First-principles data

| formula | space group | case | functional | remark | result | lab value |
|---|---|---|---|---|---|---|
| rhombohedral WS2 | - | - | rev-vdW-DF2 | - | calculated electronic band gap 1.0 eV | optical gap = 2.07 eV (3R) |
| Cu | Fm-3m | (001) surface, 3.6 Å film | r2SCAN+D3(BJ) | - | DOS near E_F (about ±0.2 eV) 0.321 states/eV per atom | - |
| pyrite-type NiAs2 | Pa-3 | - | PBEsol | - | formation energy from the elements -0.3 eV atom⁻¹ | - |
| SnGeO4 | Pmmm | - | WC | - | formation energy from the elements -1.5 eV atom⁻¹ | - |
| SrBaSi2N4 | Cmc2_1 | - | PBE | doubtful: it includes the strain energy of another functional's geometry | alloy formation enthalpy from the Cmce parent compounds BaSiN2 and SrSiN2 11.16 meV per atom | - |
| ReFeAs | P-62m | Ni substituting for Fe, 16.7% Ni | PBE | doubtful | DOS near E_F (about ±0.4 eV) 0.750 states/eV per atom; spin polarization near E_F 3.08 %; total spin moment m_s of the cell 1.404 μB; max. atomic spin moment m_s 0.945 μB | - |
| PbSnSeTe | P4/nmm | - | rev-vdW-DF2 | - | unit cell dimension a 4.425 Å; unit-cell edge length c 12.56 Å | - |
| Ga3In2AlP6 | Cm | - | PBE | - | electron band mass 0.14 mₑ | - |
| K9Te3HF2 | P-3m1 | - | PBEsol | - | density ρ 2.981 g/cm3; mean distance to the closest neighbouring atom 2.825 Å; unit cell dimension a 7.407 Å; unit-cell edge length c 9.071 Å; avg. distance from F to its 6 NNs 2.604 Å; avg. distance from H to its 6 NNs 2.648 Å | - |
| HfSiC2 | P6_3mc | Si_C[0] (next to 3 Hf and 1 Si), 32-atom cell, from the pure elements | MACE-MPA-0 (machine-learned potential) | doubtful: it relaxed to a cell whose proportions differ from the given one's by over 8% | formation energy E_f 3.4 eV | - |
| SnGeS2 | Pmc2_1 | 2D form, 2 layers | LDA | doubtful | ionization potential 5.2 eV | - |
| SnTiS2Se2 | C2/m | 2D form, 1 layer | PBE | - | DOS near E_F (about ±0.2 eV) 0.216 states/eV per atom | - |